[r2SCAN] Ba2HgO3 (space group Pnma): net magnetic moment μ = 0.00 μB per atom
[PBE] HfTa2Os4IrB2 (space group P4/mbm): net magnetic moment μ = 0.00 μB per atom
[r2SCAN+rVV10] lead chloride iodide (space group P-62m): net magnetic moment μ = 0.00 μB per atom
[r2SCAN] LiSrAuC4 (space group P1): net magnetic moment μ = 0.00 μB per atom
[r2SCAN] RbVI3 (space group P6_3/mmc): net magnetic moment μ = 0.00 μB per atom
[PBE] ZrRu2P2 (space group I4/mmm): net magnetic moment μ = 0.00 μB per atom
[PBE] ThPd (space group Pnma): net magnetic moment μ = 0.00 μB per atom
[PBE] Sc4Ni3Al5 (space group Pm): net magnetic moment μ = 0.00 μB per atom
[r2SCAN+rVV10] Li4SrBi2 (space group R-3m): net magnetic moment μ = 0.00 μB per atom
[r2SCAN+U] ZnNi4O5 (space group C2/m): net magnetic moment μ = 0.00 μB per atom
[r2SCAN+U] Fe3AlO4(OH)4 (space group Pm): net magnetic moment μ = 0.00 μB per atom
[r2SCAN] YB (space group Cmcm): net magnetic moment μ = 0.00 μB per atom